Simulation summary

compound; space group; case; method; result
Pt2CuAg5; No. 139; -; PET-OMAD-S (machine-learned potential); "isotropic aggregate V_S 1.849 km s⁻¹; Debye temperature from elastic wave velocities 248.6 K"
Ti2Sn3S7Se3; P3m1; +1.5% uniaxial strain along [11-20]; r²SCAN+D3(BJ); cell volume per atom 22.6 A^3/atom
RhCu3; No. 139; -; DFT-PBEsol; "phonon-limited basal-plane resistivity at room temperature 20.42 μΩ-cm; phonon-limited resistivity along the c axis at room temperature 32.16 μΩ-cm; λ_ep 0.173; electron MFP at room temperature 9.350 nm"
La2PbSnO6; No. 148; -; DFT-PBEsol; static ε_r 26.2